DFT results

Within HSE06, Ti on Si's site in diamond cubic Si (Fd-3m) is found to have a shortest Ti–Si separation, defect charge 0 of 2.46 Å and a displacement of Ti from the lattice site in charge state 0 of 0.22 Å.